Calculated properties

| Compound | Space group | Theory | Excess enthalpy over a mechanical mixture of Fd-3m CsVN2 and Fd-3m KVN2 [meV/atom] |
|---|---|---|---|
| Cs3KV4N8 | P-4m2 | PBEsol | -1.161 |